Fe2CoPt in I-4m2
functional: BEEF-vdW
remark: doubtful: it includes the strain energy of another functional's geometry
formation energy from the elements: -0.1 eV/atom

triclinic PdAg2F5 in #2, neutral V_{F} center (site 3 of 3), 32-atom cell
functional: r2SCAN+D3(BJ)-ATM
net μ_spin per cell: 3 μB
maximum local spin moment: 0.678 μB

MgZr6Sn in P-6m2, neutral Sn interstitial, 24-atom cell
functional: DFT-HSE06
density of states N(E) averaged over approximately E_F ± 0.4 eV: 0.744 states/eV per atom

orthorhombic Ti3ZnAl(110) in #63, 7.6 Å film
functional: DFT-PBEsol
surface energy per unit area: 2.1 J m⁻²

monoclinic H3GaNF3 in #5, Zn_{Ga} center, 1 in 6
functional: DFT (LDA)
remark: doubtful: it includes the strain energy of another functional's geometry
ΔE_sub: 3.5 eV

hexagonal BaGaAl(11-20) in #187, 8.9 Å film
functional: PBEsol+D3(BJ)
remark: doubtful
density of states N(E) averaged over approximately E_F ± 0.2 eV: 0.599 states/eV per atom

monoclinic CrFe2Pd8 in #12
functional: PET-OMat-S (machine-learned potential)
remark: not the ground state
bulk modulus K: 130 GPa

Sr3V2O8 in R-3m, In substituting for Sr (10-fold site), 16.7% In
functional: AM05+U
computed HOMO-LUMO energy gap ΔE_HL: 0.000 eV

monoclinic Sc5Ti3As8 in #8
functional: DFT-r2SCAN
average volume per atom: 19 Å3/atom

rhombohedral ScPt4Al3 in #166, neutral V_{Sc} center, 32-atom cell, from the pure elements
functional: r2SCAN+SOC
remark: doubtful: it includes the strain energy of another functional's geometry
ΔE_f: 4.2 eV

cubic ScZrRuIr in #216, W_{Sc} center, 1 in 8
functional: AM05
remark: doubtful: it includes the strain energy of another functional's geometry
ΔE_sub: 2.9 eV

hexagonal AuCoS2(11-20) in #194, 5.0 Å film
functional: DFT-HSE06
IP: 6.0 eV

YRu2CP in Cmcm, (100) surface, 3.7 Å film
functional: DFT-HSE06
density of states N(E) averaged over approximately E_F ± 0.2 eV: 0.325 states/eV per atom

Au3InAl in P21/m, (100) surface, 10.8 Å film
functional: PET-OMAD-S (machine-learned potential)
remark: doubtful: the cells may differ in a second way, such as a distortion that only some of them made, so their differences needn't come from the stated change
surface energy per unit area: 0.7 J m⁻²

monoclinic Sb4As2Se2S in #12
functional: HLE17
density of states N(E) averaged over approximately E_F ± 0.4 eV: 0.121 states/eV per atom

rhombohedral Y8SiSe3S4 in #166, I_{Se} center, 1 in 6
functional: rMS-RPBEl
remark: doubtful: it includes the strain energy of another functional's geometry
ΔE_sub: 2.6 eV

tetragonal MoRh2Zn in #123, neutral Zn_{Mo} center, 32-atom cell, from the pure elements
functional: TM
remark: doubtful: it includes the strain energy of another functional's geometry
ΔE_f: 0.2 eV

orthorhombic BaMgSi in #62
functional: DFT-PBEsol
bulk modulus K: 39 GPa

tetragonal Pt7Ga2Sn(100) in #139, 4.0 Å film
functional: DFT-r2SCAN
remark: doubtful
density of states N(E) averaged over approximately E_F ± 0.2 eV: 0.477 states/eV per atom

monoclinic CuAgSiSSe2 in #4
functional: DFT-r2SCAN
average volume per atom: 21 Å3/atom

monoclinic Ba2SbSnP in #11
functional: GW (G0W0@r2SCAN)
computed lowest direct band-gap energy E_dir: 0.924 eV

Cu6InSn in P-6m2, (11-20) surface, 10.9 Å film
functional: HISS
remark: doubtful
electron work function: 4.2 eV

tetragonal MnFe2Pt2Ni5 in #123
functional: vdW-DF2
density of states N(E) averaged over approximately E_F ± 0.4 eV: 1.375 states/eV per atom
spin polarization near the Fermi level: -13.41 %
maximum local spin moment: 2.572 μB

triclinic ZnBi2F12 in #2, 2D sheet, 1 layer
functional: r2SCAN+D3(BJ)
nearest-neighbor distance averaged over all atoms: 1.988 Å
out-of-plane distance between the outermost atoms: 7.661 Å
lattice parameter along the a axis: 5.016 Å
unit cell dimension b: 5.486 Å